Calculated properties

Within DFT-r2SCAN, the fcc Cu (bottom) / fcc Ir (top) interface on (111) planes (most stable of 3 small trial structures, stack order bottom-up, domain matching of 13:12 surface cells, strains within 1.7%, 16° in-plane rotation between close-packed directions, random site exchange of ~25% of atoms between the two interfacial planes) (remark: the mixing is imposed, and needn't be stable) is found to have a net Bader charge per area of the lower Cu of 3.7 e/nm² and a net Bader charge per area of the upper Ir of -3.7 e/nm².